DFT (PBE) gives WSiC2 [P63mc] an enthalpy of formation of 0.29 eV per atom.
DFT (PBE) predicts that the (11-20) surface of CrMoCN [No. 156] (film 8.4 angstroms in thickness) (remark: doubtful) has a mean nearest-neighbour (NN) spacing of 1.988 Å, a slab thickness between the outermost nuclei of 6.946 Å and a shortest interatomic distance d_min of 1.861 Å.
rSCAN predicts that Zn4Hg5S3Te6 [No. 1] (remark: doubtful: it includes the strain energy of another functional's geometry) has an excess enthalpy over a mechanical mixture of P3m1 Hg3STe2 and P3m1 Zn3STe2 of 11.28 meV/atom.
vdW-DF2 gives a neutral Mo interstitial in TaMo2ReS8 [Pmm2] (24-atom cell) (remark: doubtful) a M_tot per cell of 0.000 μ_B.
optB88-vdW gives a neutral Ti vacancy (V(Ti)) in ε-Ti2N [No. 136] (periodic cell with 24 atoms) a near-Fermi-level density of states (DOS, window half-width ≈ 0.4 eV) of 0.647 states/eV per atom.
PET-OMat-S (machine-learned potential) gives Nb2AsP [No. 8] a bulk elastic modulus of 172 GPa.
DFT (PBE) gives the neutral Si self-interstitial (Si(i)) in LaRuSi [No. 129] (periodic cell with 24 atoms) a near-Fermi-level density of states (DOS, window half-width ≈ 0.4 eV) of 0.631 states/eV per atom.
rev-vdW-DF2 gives a two-dimensional structure of Mo2S3Se [No. 11] (2-layer stack) a directionally averaged hole effective mass (harmonic mean) of 1.462 m_0.
As measured, Al2O3 (R-3c) has a mean surface energy of 1 J/m² (from equilibrium with liquid nickel, sessile drop). r2SCAN meta-GGA predicts that the (0001) surface of α-Al2O3 [No. 167] (film 6.6 angstroms in thickness) (remark: doubtful: it includes the strain energy of another functional's geometry) has a surface energy per unit area of 1.69 J/m^2.
DFT-LDA predicts that the (100) surface of AlBP2 [No. 12] (film 17.6 angstroms in thickness) has an electron work function of 5.51 eV.
Experiment gives TiO2 (rutile, P42/mnm) a mean surface energy of 2.2 J/m² (anhydrous surface). DFT (PBE) predicts that the (001) surface of TiO2 [Pnma] (9.0 Å film) (remark: doubtful: it includes the strain energy of another functional's geometry) has a surface energy per unit area of 0.65 J/m^2.
r2SCAN meta-GGA predicts that the (11-20) surface of AgAuIn2O4 [No. 187] (film 8.2 angstroms in thickness) (remark: doubtful: it includes the strain energy of another functional's geometry) has a surface energy per unit area of 1.04 J/m^2.